DFT results

| compound | symmetry | case | method | DOS near EF (about ±0.2 eV) [states/eV per atom] | elastic strain energy [meV per atom] | longitudinal stress in uniaxial tension (+) or compression (−) [GPa] |
|---|---|---|---|---|---|---|
| AgInLi4Sn2 | R-3m | [11-20] axis strained uniaxially by -1.5% | GGA-PBE | 0.331 | 0.494 | -0.474 |